Crystal	Space group	System	Functional	Remark	Result	measured
amorphous mixed oxide of indium, gallium and zinc in the atomic proportions 1:2:1	-	In atom (bonded to 5 O; 2.56 Å from the defect) at interstitial H (charge +1; as a hydroxyl; nearest metals Ga at 2.4 Å, In at 2.6 Å, In at 2.7 Å, In at 2.9 Å and In at 3.0 Å)	DFT-r2SCAN	such values missed their lab check, which had only other elements; a learned potential made the glass	C_Q(¹¹⁵In) -276 MHz; asymmetry η_Q of the quadrupole coupling tensor 0.53	-
amorphous In-Ga-Zn oxide (In:Ga:Zn = 2:1:1)	-	Ga atom (bonded to 5 O; 3.84 Å from the defect) at an O vacancy (charge +2; the missing O was bonded to 4 In; nearest metals In at 2.1 Å, In at 2.5 Å, In at 2.6 Å, In at 2.7 Å and Zn at 3.6 Å)	LAK on r²SCAN geometries	such values missed their lab check; a learned potential made the glass	⁷¹Ga quadrupolar coupling constant C_Q -13.1 MHz	-
SiH₃(NiPr₂) on m-HfO₂(1̄11) bearing 2.3 singly coordinated OH, 2.3 bridging OH and 2.3 molecular H₂O per nm²	-	non-dissociative adsorption, θ = 0.76 nm⁻²	ωB97M-V//r²SCAN+rVV10	not checked against measurements	electronic adsorption energy ΔE_ads, exothermic negative -0.82 eV	-
C2* → 2 C* on the Ir(211) surface	-	-	RPBE//rev-vdW-DF2	not checked against measurements	reaction energy with each species adsorbed separately 0.00 eV	-
the aqueous equilibrium [Pb(H2O)6]²⁺ + H2PO4⁻ ⇌ [Pb(H2PO4)(H2O)4]⁺ + 2 H2O	-	ligand, in any protonation state: phosphate	DLPNO-CCSD(T)/CBS//B3LYP-D4 plus ωB97M-V/SMD solvation with no outer waters	the same calculation in ωB97M-V/SMD missed its lab check; the method's mean absolute error on like measurements is 9.5 log units	log10 of the complex formation constant at 25 °C 6.2	-
Ru3Ag surface alloy on Ru(0001), confined to the top layer	-	-	DFT-PBEsol	the added element's arrangement is assumed	work function Φ 5.1 eV	-
WO₂Cl on W(110)	-	-	detailed balance with unit sticking on rev-vdW-DF2	this method missed its lab check on binding energies	log10 of the desorption rate constant in s⁻¹ at 200 °C -37.4; log10 of the desorption rate constant in s⁻¹ at 300 °C -27.6; log10 of the desorption rate constant in s⁻¹ at 400 °C -20.8	-
loss of NH₂ from NbO(NH₂)₂ to give NbO(NH₂) in the gas phase	-	-	PBE0-D3(BJ)//ωB97X-D3(BJ)	not checked against measurements	BDE at 0 K 4.42 eV	-
reaction Ni(CH2CHCH2)(Cp)* → Ni(CH2CHCH2)* + (Cp)* on Al/Ni-terminated NiAl(110) precovered with 12.8 Al per nm²	-	supercell area of 0.94 nm²	harmonic transition-state theory on r²SCAN+rVV10//rev-vdW-DF2	the same calculation in rev-vdW-DF2 missed its lab check on clean surfaces' barriers; DFT didn't follow the whole path	log10(k_1/s⁻¹), forward step, T = 200 °C 7.9; log10(k_1/s⁻¹), forward step, T = 300 °C 8.8; log10(k_1/s⁻¹), forward step, T = 400 °C 9.5; log10 of the reactive sticking coefficient at 300 °C -2.1	-
4H-SiC	P63mc	Co on Si's site, in its lowest form at each charge	DD-r²SCAN	the spin is unsure; not checked against measurements	(−/2−) charge transition level above the VBM 2.07 eV; ∂(ε(-1/-2) − E_VBM)/∂P 10 meV/GPa; pressure dependence of the (-1/-2) level depth below E_C, d(E_C − E_T)/dP -7 meV/GPa	-
CH₃ adsorbed on the clean Cu(111) surface	-	non-dissociative adsorption, θ = 1.14 nm⁻²	vdW-DF2	the same calculation in r2SCAN+rVV10 missed its lab check	electronic adsorption energy ΔE_ads, exothermic negative -1.13 eV	-
ZrO₂:La (Pca2₁, 12.5% cation-site substitution, 3.12% of O sites vacant for charge balance)	-	stress-free, one Zr₂₈La₄O₆₂ SQS, monodomain, 1 = long axis, 3 = polarization direction with fluorite as the nonpolar reference	r²SCAN+rVV10	the polar phase is strongly distorted	clamped-ion elastic constant C33 417 GPa	-
gas-phase GaHCl₂ fragmenting into GaCl₂ and atomic hydrogen	-	-	CCSD(T)//ωB97X-D3(BJ)	not checked against measurements	BDE at 0 K 3.33 eV	-
aluminium nitride	P6₃mc	B4 structure, compression ∥ [101̄0], uniaxial stress state	DFT-PBEsol	-	compressive true stress σ_true at 12% compressive strain 29.6 GPa; compressive true stress σ_true at 13% compressive strain 29.7 GPa; compressive true stress σ_true at 14% compressive strain 29.6 GPa; compressive true stress σ_true at 14.5% compressive strain 28.9 GPa; compressive true stress σ_true at 15% compressive strain 28.1 GPa; compressive true stress σ_true at 16% compressive strain 25.9 GPa	-
AlH3	R-3c	-	rev-vdW-DF2	not checked against measurements	ΔE_f -0.1 eV atom⁻¹	formation enthalpy -12 kJ/mol, or -0.031 eV/atom (298 K, calorimetry)
P on Se's site in free-standing monolayer SnSe (puckered)	-	-	r²SCAN+rVV10	-	most stable charge state for E_F at midgap -1 e	-
Si₂H₆ adsorbed on the clean Ni(111) surface	-	non-dissociative adsorption, θ = 1.20 nm⁻²	r²SCAN+rVV10	partly dissociated, with a bond stretched by over 18%; at best metastable, as a reacted form is lower in r2SCAN+rVV10	Φ(with adsorbate) − Φ(without adsorbate) -0.64 eV; adsorbate spin magnetic moment from Hirshfeld partitioning (absolute value) 0.09 μ_B	-
aqueous conversion of [In(H2PO2)(H2O)5]²⁺ (octahedral, singlet, ligand bound by 1 O) to [In(H2PO2)(H2O)6]²⁺ (pentagonal bipyramidal, singlet, ligand bound by 1 O)	-	balanced by liquid water; ligand, in any protonation state: hypophosphite	r²SCAN-D4/SMD//B3LYP-D4 with no outer waters	not checked against measurements	ΔG⦵ at 25 °C 19.1 kJ/mol	-
(111) SrTiO₃/SrHfO₃ perovskite SL	-	alternating 1 and 3 cation layers, zero stress, space group P21/c, pseudocubic axes with a ≤ b ≤ c	PBEsol on r²SCAN+rVV10 geometries	not checked against measurements	mean Born effective charge Z*_aa of Sr 2.48 e; mean strontium dynamical effective charge along the b axis 2.53 e; avg. Sr Born effective charge (BEC, cc component) 2.53 e; mean Born effective charge Z*_aa of Ti 6.29 e; mean titanium dynamical effective charge along the b axis 6.17 e; avg. Ti Born effective charge (BEC, cc component) 6.17 e	-
otherwise clean Si(001)-(2×1) surface	-	reaction Br* + H* → HBr(g) (recombinative desorption) at the two atoms of one dimer (Ge-Br and Ge-H), 2.36 nm² supercell	rev-vdW-DF2//r²SCAN+rVV10	not checked against measurements	reaction energy with products at infinite separation 1.84 eV; ΔE_rxn (adsorbed products, before desorption) 1.46 eV; energy cost of desorbing the gaseous product from the surface 0.37 eV	-
Si(001)-2×1 with all other surface sites capped by H	-	band of the antisymmetric deformation of SiH3 bonded to Si (2 modes per cell) at the reacting site after the step Si2H6(g) → Si2H5* + H* (at the two atoms of one dimer (bare Si and bare Ge)), 2.4 nm² surface cell	DFT-PBEsol	not checked against measurements; the product may have lower forms	per-cell infrared absorption intensity for light polarized normal to the surface 33 km/mol	-
an isolated pair of neutral He and Hg atoms	-	lowest electronic state found, relative to the separate atoms	scalar-relativistic Hartree-Fock	not checked against measurements	E_int at R = 0.8 Å 60.57 eV; E_int at R = 0.9 Å 39.68 eV; E_int at R = 1 Å 26.45 eV; E_int at R = 1.1 Å 17.93 eV; E_int at R = 1.2 Å 12.38 eV; E_int at R = 1.3 Å 8.717 eV	-
(100) surface of β-ZrF₄	-	reaction Zr* + 4 F* + 2 HBr(g) → Zr vacancy + ZrF2Br2(g) + 2 HF(g) at a top Zr atom (originally bonded to 6 F), 1.54 nm² supercell	ωB97M-V//r²SCAN+rVV10	r2SCAN+rVV10 missed its lab check on which materials etch	net reaction energy per atom removed 3.92 eV	-
gaseous Bi(NH2)	-	name: amidobismuth	ωB97M-V//ωB97X-D3(BJ)	-	energy change on structural relaxation of the cation after vertical ionization -0.30 eV; negative-ion energy change on relaxing from the neutral's geometry -0.05 eV	-